r2SCAN on HSE06 geometries run on monoclinic ZrO2, (Al_Zr–H_i) defect complex, charge -1, spin 1/2, about C1 symmetry, nucleus: O with 4 Zr at 2.16 to 2.28 Å, 2.18 Å from the atom with the most spin (remark: this charge is never the stable one) finished: net spin on the atom (in its Voronoi cell) = 0.065 electrons
r2SCAN + one-dimensional multiphonon theory with HSE06 coupling run on alpha-Al2O3 (space group R-3c), Ge on Al's site next to a vacancy of O, net spin 0 μB at charge -1 and 1 μB at charge -2 (remark: a lower electronic state was found; the carrier changes its orbital on the way; one vibration describes it poorly; such values missed their lab check badly, and real capture can be far faster) finished: direct multiphonon capture cross-section at 300 K (electron capture at charge -1) = 1.3e-18 cm²